First-principles data

molybdenum aluminum silicide (MoAlSi) (space group P3212, no. 153)
functional: rSCAN
near-Fermi-level density of states (DOS, window half-width ≈ 0.2 eV): 0.509 states/eV per atom

As1 F1 Mg1 O4 Sr1 (space group C2/c, no. 15)
functional: DFT (PBEsol)
bulk modulus B: 86 GPa

rubidium scandium selenide (RbScSe2) (space group R-3m, no. 166)
functional: LDA (VWN)
harmonic average of the effective mass of holes over crystal directions: 0.368 m0

tin mercury sulfide (SnHgS2) (space group R3m, no. 160)
functional: DFT (r2SCAN)
formation energy from the elements: -0.3 eV per atom

K2BaSrSb2 (space group P-4m2)
functional: DFT (PBEsol)
mean atomic volume: 43 Å^3/atom

Fr4ZnAs2 (space group R-3m)
functional: SCAN
harmonic average of the effective mass of holes over crystal directions: 1.048 m0

Ca2MgAg (space group Cmmm)
functional: PET-OMAD-S (machine-learned potential)
highest zone-center phonon frequency of the computed cell: 196.0 cm⁻¹

AuAlS2 (space group R-3m)
functional: hybrid DFT (HSE06)
calculated band gap: 2.5 eV

rubidium indium selenide (RbInSe) (space group Cmcm, no. 63), +2% [010] uniaxial strain
functional: hybrid DFT (HSE06)
mean atomic volume: 34 Å^3/atom

CaRuO3 (space group Cmcm)
functional: PET-OMAD-S (machine-learned potential)
GH: 79.39 GPa
Young's modulus E in the Hill approximation: 206.0 GPa
highest zone-center phonon frequency of the computed cell: 663.7 cm⁻¹
νH: 0.298
isotropic aggregate VP: 6.918 km/s
polycrystalline shear wave velocity: 3.713 km/s

Ta7Mo intermetallic (space group P4/mmm, no. 123)
functional: DFT-LDA
mean atomic volume: 17 Å^3/atom

NaK2OCl (space group P4/mbm)
functional: DFT-LDA
remark: doubtful: it includes the strain energy of another functional's geometry
formation energy from the elements: -1.6 eV per atom

As1 B2 N1 (space group P-4m2, no. 115)
functional: GFN1-xTB (tight binding)
mean atomic volume: 10 Å^3/atom

NbIrCo2 (space group P4/mmm), -1.6% biaxial strain in the (110) plane
functional: DFT (PBEsol)
near-Fermi-level density of states (DOS, window half-width ≈ 0.2 eV): 0.820 states/eV per atom
average Fermi velocity: 3.231 10⁵ m/s
intraband plasma frequency ωp (isotropic average): 4.834 eV
direction-averaged resistivity scaling figure of merit (ρ0λ): 9.142 10⁻¹⁶ Ω m²
strain energy: 12.17 meV/atom
average in-plane stress (tensile positive): -9.698 GPa

wurtz-stannite AgCd2GaSe4
functional: DFT (r2SCAN)
formation energy from the elements: -0.7 eV per atom

SrAgAuAl3 intermetallic (space group P63/mmc, no. 194)
functional: PBEsol+D3(BJ)
remark: doubtful: it includes the strain energy of another functional's geometry
formation energy from the elements: -0.4 eV per atom

nickel platinum fluoride (NiPtF6) (space group R-3, no. 148), ε_biax = +0.75% in the (10-10) plane
functional: DFT (r2SCAN)
lowest Γ-point phonon frequency excluding acoustic modes (imaginary reported as negative): 153.3 cm⁻¹

Cr2CoAl3 (space group P4/mmm)
functional: MACE-MPA-0 (machine-learned potential)
remark: not the ground state
GH: 66.10 GPa
Young's modulus E in the Hill approximation: 167.6 GPa
elastic constant C11: 169.6 GPa
elastic constant C12: 75.63 GPa
elastic constant C13: 110.5 GPa
elastic constant C33: 155.8 GPa

lead chloride (PbCl4) (space group I-42m, no. 121)
functional: HSE06+D3
lowest Γ-point phonon frequency excluding acoustic modes (imaginary reported as negative): 49.18 cm⁻¹

niobium selenide (NbSe2) (space group C2/m, no. 12)
functional: r²SCAN+D3(BJ)
near-Fermi-level density of states (DOS, window half-width ≈ 0.4 eV): 0.532 states/eV per atom
highest zone-center phonon frequency of the computed cell: 311.8 cm⁻¹

MgHg3Ir2Cu6 (space group R3m)
functional: BEEF-vdW
mean atomic volume: 16 Å^3/atom

Na3LiSr2O4 (space group Cm), -1% biaxial strain in the (100) plane
functional: DFT (PBEsol)
static dielectric constant κ: 12

BaAg2As2 (space group P4/mmm)
functional: WC
near-Fermi-level density of states (DOS, window half-width ≈ 0.2 eV): 0.392 states/eV per atom

titanium vanadium antimonide (TiV2Sb) (space group P42/mmc, no. 131)
functional: hybrid DFT (HSE06)
near-Fermi-level density of states (DOS, window half-width ≈ 0.2 eV): 0.746 states/eV per atom